tetragonal CrMnPd6 in No. 123, Co_{Cr} center, 1 in 4 by PET-OMat-S (machine-learned potential) → ΔE_sub 0.61 eV
hexagonal SrCo3B2 in No. 191, Va_{Sr}[0] center, 36-atom cell by DFT (PBEsol) → density of states within about 0.4 eV of the Fermi energy 0.630 states/eV per atom
rhombohedral CoCu2Al in No. 160, (11-20) surface plane, 3.9 Å film by PBEsol+DMFT → largest long-lived d-shell local moment in the paramagnetic state 1.018 μB, largest instantaneous d-shell magnetic moment 1.621 μB, quasiparticle mass enhancement 1/Z 2.245
trigonal ZrMoN2 in No. 157, Va_{Mo}[0] center (6-fold site), 36-atom cell by r2SCAN+rVV10 → calculated HOMO-LUMO energy gap ΔEHL 0.000 eV